B1 ZnS was studied in HSE06, where its net magnetic moment equals 0.00 μB/atom.